First-principles data

Hf₂PdAu₆ (C2/m, #12)
functional: DFT-r2SCAN
Fermi-level density of states: 0.37 per eV per atom

CaRuPtGe₂ (I-4m2, #119)
functional: DFT-r2SCAN
ε_2 at 3 eV excluding the intraband (Drude) term: 12
ε_2 at 5 eV excluding the intraband (Drude) term: 6.8

columbite cobalt niobate
functional: r2SCAN+U shifted to the HSE06 gap
direct absorption onset at α = 1 μm⁻¹: 3.86 eV
computed absorption threshold measured from the band-gap energy: 0.22 eV
direct absorption onset at α = 10 μm⁻¹: 4.27 eV
coefficient of direct absorption for 589 nm light: 0.00 per μm
ideal solar cell efficiency for a 0.5 μm thick absorber with direct absorption only: 0.3 %

SrNi2Rh (R3m)
functional: DFT-r2SCAN
mean Bader charge on strontium atoms: 1.37 e
mean Bader charge on nickel atoms: -0.28 e
mean Bader charge on rhodium atoms: -0.82 e

C₂₀H₃₆BrCuN₄ (I-4m2, #119)
functional: r2SCAN+rVV10
Pugh's ratio B/G: 2.73
longitudinal speed of sound: 3.71 km s⁻¹
v_t: 1.84 km s⁻¹
average sound velocity: 2.07 km s⁻¹
θ_D: 285 K
minimal lattice thermal conductivity (k_min): 0.88 W/mK

Hf₂ZrIn₃ (Cmmm, #65)
functional: DFT-r2SCAN
Fermi-level DOS including spin-orbit effects: 0.57 per eV per atom

delta-Ce₁₁O₂₀
functional: r2SCAN+U
crystal density: 6.73 g/cm³

Rb3ErSc2Se6 (C2/m)
functional: r2SCAN+rVV10 shifted to the HSE06 gap
refractive index along c* at a wavelength of 589 nm: 2.39
n (E ∥ b, λ = 589 nm): 2.59
RI at 589 nm (along a): 2.59

HfCrAl (Imma)
functional: DFT-r2SCAN
minimum Cr–Cr interatomic distance: 2.59 Å
nearest-neighbour Cr–Al distance: 2.62 Å
nearest-neighbour Hf–Cr distance: 3.04 Å

MgSc2Zr3N6 (C2/m)
functional: DFT-r2SCAN
R at λ = 450 nm: 18 %
R at λ = 550 nm: 5 %
R at λ = 633 nm: 28 %
R at λ = 650 nm: 43 %

Fe₂Ni₆Rh (C2/m, #12)
functional: DFT-r2SCAN
enthalpy of formation: -0.08 eV per atom

PaHCl₂ (P6₃/mmc, #194)
functional: r2SCAN+rVV10
main component V_zz of the EFG tensor at H: -0.51 ×10²¹ V/m²
asymmetry parameter of the electric field gradient at H: 0.00
absolute value of eQV_zz/h at the hydrogen nucleus: 0.035 MHz
highest ν_NQR(H): 0.027 MHz
main component V_zz of the EFG tensor at Cl: -0.60 ×10²¹ V/m²
asymmetry parameter of the electric field gradient at Cl: 0.00

Ta₂GeB (P6₃/mmc, #194)
functional: DFT-r2SCAN
cell volume per atom: 14.7 Å³ per atom

C₁₃H₁₇ClN₂O (P-1, #2)
functional: DFT-HSE06
computed band gap E_g: 4.86 eV

Sr₂SnBiN (P4/mmm, #123)
functional: r2SCAN+rVV10
nearest-neighbour Sn–N distance: 2.32 Å
nearest-neighbour Sr–N distance: 2.64 Å
nearest-neighbour Sr–Bi distance: 3.51 Å

Nb₃Mn₂Fe (P4/mmm, #123)
functional: DFT-r2SCAN
ρλ product along the least favorable axis: 14.2 ×10⁻¹⁶ Ω m²
degree of transport spin polarisation: -13 %